First-principles data

capacitor at V = 0 (film: wurtzite Al0.86B0.14N (0001), both electrodes: TiN (111) with N termination), 8 cation planes, zigzag-chain ordering, coherently strained B1 TiN, single domain, planes numbered from the P-tail interface; r2SCAN+rVV10 (remark: not checked against measurements; an electrode reconstructed; an interface reacted); cation ⟨q_Bader⟩ in cation layer 7: 2.36 e; cation ⟨q_Bader⟩ in cation layer 8: 2.37 e